Q: What does HSE06 give for the (010) facet of sodium tungsten oxide Na2W2O7 [Cmc21] (outermost layer Na, subsurface O, from the bulk band edges)?
A: The EA is 3.89 eV.

Q: What does HSE06 give for the (001) facet of paracostibite CoSSb (outermost layer Sb, subsurface Co, from the bulk band edges)?
A: The EA is 4.22 eV.

Q: What does HSE06 give for the (10-10) facet of ordered Mg0.8Cd0.2S [P3m1] (outermost layer Mg5S5, subsurface Mg3Cd2S5, from the bulk band edges)?
A: The EA is 3.43 eV.

Q: What does r2SCAN+rVV10 give for the (010) surface of Sr5Al2As6 [Pbam] (ending in Sr over As, from the bulk band edges)?
A: The EA is 1.56 eV.

Q: What does HSE06 give for the (110) surface of C20H26CoF8N4O10 [P-1] (ending in H (out of C2OH) over C (out of C2OH), 2 H (out of FH2), HN (out of H2N), CH (out of COH), C, OH (out of OFH), CN, half a plane of H and CF, from the bulk band edges)?
A: The EA is 0.70 eV.

Task: estimate the r2SCAN+U result for the (001) facet of MnNa2O7P2 [P-1] (outermost layer NaO, subsurface P, from the bulk band edges).
Answer: EA 0.15 eV

Q: What does HSE06 give for the (100) surface of KSb4F13 [I-4] (ending in F over Sb, F, F, F, F and F, from the bulk band edges)?
A: The EA is 2.15 eV.

Task: estimate the r2SCAN result for the (20-1) facet of FNbO3Zn [C2/m] (outermost layer F, subsurface Zn and 2 O, from the bulk band edges).
Answer: EA 3.30 eV

Task: estimate the HSE06 result for the (111) facet of CuFO3P [P-1] (outermost layer OF, subsurface Cu, from the bulk band edges).
Answer: EA 4.44 eV

Q: What does HSE06 give for the (110) facet of palladium phosphide PdP2 [C2/c] (outermost layer Pd, subsurface P, from the bulk band edges)?
A: The EA is 3.84 eV.

Q: What does r2SCAN+rVV10 give for the (001) facet of Bi2OS2 [P4/nmm] (outermost layer S, subsurface Bi, from the bulk band edges)?
A: The EA is 4.22 eV.

Task: estimate the HSE06 result for the (20-1) facet of monoclinic Ga2O3 (outermost layer Ga, subsurface O, from the bulk band edges).
Answer: EA 5.00 eV
As measured, Ga2O3 (C2/m) has an electron affinity of 4 eV.